First-principles data

- formation of the BBr2⁺/SH⁻ ion pair in electron collisions with free BBr2(SH) molecules: ωB97M-V//ωB97X-D3(BJ) (remark: not checked against measurements) thermochemical threshold energy at 0 K 9.27 eV